1. KNa7Ba4Mg4(PO4)8 (P1), interstitial Na: r²SCAN relaxation volume of one Na interstitial 45.8 Å3